LiInSnCl6 (P-31c) by r2SCAN+rVV10 shifted to the HSE06 gap => refractive index at long wavelengths 1.99, electronic permittivity 3.94, refractive index at 589 nm 2.07, birefringence at long wavelengths 0.001, birefringence at 589 nm 0.001, Abbe number 16
Li3NiCr3S8 (R-3m) by r2SCAN shifted to the HSE06 gap => refractive index at long wavelengths 3.10, electronic permittivity 9.61, refractive index at 589 nm 3.13, birefringence at long wavelengths 0.538, birefringence at 589 nm 0.806, onset of direct absorption at 1 per μm 1.15 eV
CaCdSnF6 (P312) by r2SCAN shifted to the HSE06 gap => refractive index at long wavelengths 1.64, electronic permittivity 2.70, refractive index at 589 nm 1.68, birefringence at long wavelengths 0.018, birefringence at 589 nm 0.014, Abbe number 26
calcium titanium trioxide (CaTiO3) (P21/c) by r2SCAN shifted to the HSE06 gap => refractive index at long wavelengths 1.97, electronic permittivity 3.88, refractive index at 589 nm 2.01, birefringence at long wavelengths 0.037, birefringence at 589 nm 0.041, Abbe number 32 [lab value: CaTiO3 (Pnma): electronic permittivity = 6 (from n squared); CaTiO3 (perovskite, Pnma): size of the birefringence = 0.017 (at 589 nm); CaTiO3 (perovskite, orthorhombic, Pnma): refractive index = 2.4 (at 589 nm, mean index)]
LiBaAuSe2 (Cmme) by r2SCAN+rVV10 shifted to the HSE06 gap => refractive index at long wavelengths 2.60, electronic permittivity 6.76, refractive index at 589 nm 2.90, birefringence at long wavelengths 0.124, birefringence at 589 nm 0.189, onset of direct absorption at 1 per μm 1.97 eV
RbGa2P5O16 (Pc) by r2SCAN shifted to the HSE06 gap => refractive index at long wavelengths 1.57, electronic permittivity 2.47, refractive index at 589 nm 1.58, birefringence at long wavelengths 0.010, birefringence at 589 nm 0.011, Abbe number 82
RbNa(BF4)2 (R-3m) by r2SCAN shifted to the HSE06 gap => refractive index at long wavelengths 1.36, electronic permittivity 1.84, refractive index at 589 nm 1.36, birefringence at long wavelengths 0.001, birefringence at 589 nm 0.001, Abbe number 150
Ba3Fe2MoO9 (P-3m1) by r2SCAN+U shifted to the HSE06 gap => refractive index at long wavelengths 2.30, electronic permittivity 5.28, refractive index at 589 nm 2.41, birefringence at long wavelengths 0.023, birefringence at 589 nm 0.028, Abbe number 14